Computed values

[r2SCAN+rVV10] Cl₄NaSm [P-1]: electron density-of-states effective mass = 2.8 m₀, CB effective density of states at 300 K = 1.2e+20 per cm³, CB1–CB2 separation = 0.48 eV, effective mass of holes = 4.7 m₀, hole DOS mass mdh = 6.4 m₀, VB effective density of states at 300 K = 4.1e+20 per cm³
[r2SCAN] NiAl [C2/m]: ε1 at 633 nm = 0.24, absorptive part ε2 of the complex permittivity for 633 nm light = 11